Simulation summary

crystal	symmetry	method	result
Tl2SnClF5	I4mm	HSE06 hybrid DFT	computed least direct gap 5.16 eV; computed band gap with spin-orbit coupling 4.73 eV; computed least direct gap with spin-orbit coupling 4.98 eV
C15H15NO5	P-1	HSE06 hybrid DFT	computed least direct gap 3.47 eV; computed band gap with spin-orbit coupling 3.42 eV
NaPdBr5	C2/c	HSE06 hybrid DFT	computed least direct gap 0.54 eV; computed band gap with spin-orbit coupling 0.39 eV; computed least direct gap with spin-orbit coupling 0.48 eV
AgNbTeO6	P-31c	HSE06 hybrid DFT	computed least direct gap 2.18 eV; computed band gap with spin-orbit coupling 1.99 eV; computed least direct gap with spin-orbit coupling 2.14 eV